First-principles data

At the GGA-PBEsol level, GeSi3O8 (#143) (-2.4% biaxial strain in the (0001) plane) shows an ε⊥ (normal to the (0001) plane) of 0.617 %. According to PET-MAD-S 1.6 (machine-learned potential), CuPt (P4/mmm) has an average volume per atom of 13.5 Å^3/atom. According to PW91, Rb2Au2Ti2PN3 (#42) has a calculated band gap of 0.80 eV. At the PW91 level, HZO (#88) (remark: doubtful: it includes the strain energy of another functional's geometry) shows a ΔE relative to R-3m of -31.76 meV atom⁻¹.